Calculated properties

LDA predicts that Co₃Fe in Pm-3m has a net spin moment of 1.78 μB per atom.
LDA predicts that the (11-20) CrPtTe₂ surface in P-3m1 (film thickness 8.3 Å) has a net spin moment of 0.72 μB per atom.
PBEsol gives the (11-20) surface of RhCu in P-6m2 (8.0 Å film) (remark: doubtful) a net spin moment of 0.00 μB per atom.
r²SCAN+rVV10 predicts that the (10-10) NiAs-type CrSb surface in P6₃/mmc (film thickness 10.3 Å) has a net spin moment of 1.52 μB per atom.
LDA gives a free-standing 2D crystal of TiCrCl₆ in C2 (2-layer stack) a net spin moment of 0.50 μB per atom.
PBEsol gives the (100) rutile CoF₂ surface (film thickness 9.2 Å) a net spin moment of 1.00 μB per atom.
PBEsol gives B2 CoFe a net spin moment of 2.25 μB per atom. Experimentally, CoFe (Pm-3m) has a saturation moment per atom of 2.5 μB (0 K).
PBEsol gives the (101) Co₂B surface in I4/mcm (film thickness 6.4 Å) a net spin moment of 0.70 μB per atom.